Simulation summary

* a 4-atom Pt cluster on bare AlN(10-10), unreacted with the surface: r2SCAN+rVV10 (remark: this method missed its lab check; a larger cell may hold a lower, longer shape) energy of the heaped or upright form less the flat-lying form 0.23 eV
* regular Si–O bond near the a-SiO$_2$/a-InGaZnO$_4$ interface (model 2), 0.8 Å into the amorphous SiO2 from interface 2, total charge 0, reaction: Si-O + H2O → Si-OH + H-O: HSE (remark: one path at one site in one model; an end point may not be fully relaxed; not checked against measurements) energy of the reaction-path starting point relative to the neutral site and H$_2$O at infinite separation 0.02 eV
* SiOCH, modeled as methylated amorphous SiO$_2$ with 2.8 Si-CH$_3$ and 1.4 OH per nm², MoCl5 adsorbed on a full inhibitor layer of bis(dimethylamino)dimethylsilane (bound by SiMe2(NMe2)2 + H* → SiC4H12N* + C2H7N; 0.7 per nm²), A = 1.45 nm² per cell: transition-state theory on r2SCAN+rVV10 (remark: not checked against measurements; one patch of a glass that a learned potential made; the adsorbed precursor is ionized, so this holds only at about one per cell; the slab may have a lower form; with estimated vibrations) k$_B$ T² d ln k$_{des}$/dT for molecular desorption at 400 °C 0.73 eV, lg(A/s⁻¹) for desorption of the undissociated molecule, T = 400 °C 16.5, log10[k$_{des}$,mol (s⁻¹)] at 250 °C 9.5, log10[k$_{des}$,mol (s⁻¹)] at 400 °C 11.1, log10[k$_{des}$,mol (s⁻¹)] at 550 °C 12.1
* Cu (Fm$\bar{3}$m), (111) cleavage through a layer of substitutional Sn on Cu sites, 1 Sn per 4 primitive in-plane unit cells (planar density 4.52 × 10¹⁴ cm⁻²), electrically neutral cell, fracture plane between layers initially 2.06 Å apart: r2SCAN+rVV10 on r2SCAN geometries (remark: not checked against measurements) change in the work of rigid separation from the pure host value, per tin atom -1.23 eV, rigid-block cohesive strength estimated at the separation of maximum traction in r2SCAN 18.4 GPa, relative change in cohesive strength vs. the pure crystal (estimated at the r2SCAN peak-stress separation) -23.6 %
* SiH2(NMe2)2 adsorbed on bare cubic TaN(100), distorted, adsorbed without dissociation, 0.65/nm²: r2SCAN+rVV10 (remark: the thin slab distorts; the surface is metastable, as it has a lower form) minimum N-Ta distance between adsorbate N and surface Ta 2.46 Å, minimum H-Ta distance between adsorbate H and surface Ta 2.04 Å, minimum Si-N distance between adsorbate Si and surface N 1.74 Å, largest Δd(Si-H) on adsorption 0.131 Å, largest Δd(Si-N) on adsorption 0.109 Å, largest Δd(C-N) on adsorption 0.032 Å
* InGaZnO$_4$ (amorphous), In atom (bonded to 6 O; 2.93 Å from the defect) at an O vacancy holding one H (charge -1; as H on metal; the missing O was bonded to 1 In and 2 Ga; nearest metals Ga at 1.5 Å, Zn at 1.6 Å, Zn at 2.3 Å, Ga at 2.5 Å and Ga at 3.0 Å): HSE06 on r2SCAN geometries (remark: such values missed their lab check, which had only other elements; a learned potential made the glass; metals trap two of the electrons, and in HSE06 such forms are almost never as stable as charge +1; the sign means little, as η is near 1) C_Q(¹¹⁵In) 158 MHz
* Si (Fd$\bar{3}$m), Si primary knock-on atom (PKA), 4 Si nearest neighbours, 144-atom supercell at 0 K, initial velocity ~3° from [$\bar{2}$$\bar{1}$$\bar{1}$] and 59° from the vector to one of those neighbours, aimed to miss the Si atom 4.4 Å ahead by 0.8 Å: r2SCAN molecular dynamics (remark: not checked against measurements; may be too low, as the damage wasn't relaxed; from the kinematics of one head-on collision with a free atom) minimum incident Xe ion energy to transfer the threshold displacement energy (any surviving defect) 19.6 eV, electron beam energy threshold for any lasting displacement damage 129 keV
* gas-phase electron-impact dissociative ionization e + WHCl$_3$ → WHCl$_2$⁺ + Cl + 2e: r2SCAN-D4//ωB97X-D3(BJ) (remark: not checked against measurements) thermochemical threshold at 0 K 12.44 eV
* a-In-Zn-O (cation ratio In:Zn = 2:1), O atom (bonded to 2 In and 2 Zn at 2.01 to 2.32 Å), defect-free quenched configuration #1: HSE06 on r2SCAN geometries (remark: such values missed their lab check; a learned potential made the glass) ¹⁷O C_Q 2.73 MHz
* adsorbed Bi atom (Bi_ad) on free-standing monolayer 1T-ZrS$_2$: r2SCAN+rVV10 (remark: such values missed their lab check) acceptor ionization energy (0/-) 1.72 eV, E$_c$ − ε(0/-) -0.19 eV, Fermi-level position of the 0/-1 charge-state transition, with the vacuum level as zero -5.08 eV
* gaseous Ta(GeH3)Cl4⁺, doublet, rearranged, cation of: tetrachloro(germyl)tantalum: ωB97X-D3(BJ) ZPVE 0.819 eV
* IrO2 (P42/mnm), interstitial F, most stable site, F next to 2 Ir and 6 O, F taken from HF with release of H2: r²SCAN (remark: not checked against measurements) dissolution energy neglecting zero-point vibrations 4.71 eV, dissolution energy including zero-point vibrational energy 4.67 eV
* CoSi$_2$ (Fm$\bar{3}$m), fluorite lattice, [111] tensile loading under constant 8 GPa hydrostatic confinement, all other strains free to relax, stress and strain as increments from the hydrostatic preload: r²SCAN (remark: the structure may change to another form before the highest stress; past the first instability in r2SCAN) ΔV/V$_0$ at 25% tensile strain 10.7 %, ΔV/V$_0$ at 27.5% tensile strain 11.8 %, ΔV/V$_0$ at 30% tensile strain 12.9 %, ΔV/V$_0$ at 32.5% tensile strain 13.7 %, ΔV/V$_0$ at 35% tensile strain 14.2 %
* gaseous EtSH, name: ethanethiol: PBE0-D3(BJ)//ωB97X-D3(BJ) (remark: not checked against measurements; the ion is at best metastable) AEA to a weakly bound anionic complex of fragments -0.67 eV, vertical detachment energy of the anion (weakly bound fragments) 2.37 eV
* thermal Ru ALD on Ru(0001) with RuCl4 as precursor and AlH3(N(CH3)3) as co-reactant, doses: 10 Pa for 2 s then 100 Pa for 10 s, with 5 s purges: a mean-field microkinetic model on rev-vdW-DF2 (worse than guessing on published processes) (remark: this model missed its lab check; saturation is unsure, as dense layers rebuild the surface; by-products leave only because the model's crowding weakens their binding; growth, with solid C favoured; the co-reactant alone keeps depositing its own metal) net growth per cycle (GPC) of Ru at 100 °C 2.2 atoms/nm²
* reaction Ti(CH3CH(CH3)O)4* + H* → Ti(CH3CH(CH3)O)3* + CH3CH(CH3)OH* on N/Ti-terminated TiN(100): harmonic transition-state theory on RPBE//rev-vdW-DF2 (remark: the saddle is only one stage's, and another may be higher; DFT didn't follow the whole path) lg(k$_f$/s⁻¹) at 200 °C, site-normalised, unit coverages 0.4, lg(k$_f$/s⁻¹) at 300 °C, site-normalised, unit coverages 2.9, lg(k$_f$/s⁻¹) at 400 °C, site-normalised, unit coverages 4.6, log10 of the reverse rate constant in s⁻¹ at 300 °C, per site at unit coverages 4.7